Calculated properties

* hexagonal FrMnBr3 (P63/mmc, No. 194): TM (remark: not the ground state) theoretical widest gap in the density of states around EF 1.528 eV, theoretical energy gap between occupied and unoccupied states 1.528 eV
* rhombohedral Sc6BiO12 (R-3, No. 148): rMS-RPBEl D(E) averaged from about 0.4 eV below to about 0.4 eV above EF 0.583 states/eV per atom
* tetragonal CrPtPd6 (P4/mmm, No. 123), gallium substitutional on platinum (Ga_{Pt}), sublattice concentration 1/4: rev-vdW-DF2 (remark: doubtful: it includes the strain energy of another functional's geometry) substitutional energy -1.66 eV
* tetragonal SrCa2Zn2 (I4/mmm, No. 139): DFT-r2SCAN unit-cell parameter a 4.970 Å, length of lattice vector c 12.82 Å, mass density 3.130 g/cc, average nearest-neighbor distance 3.000 Å, shortest interatomic distance 2.464 Å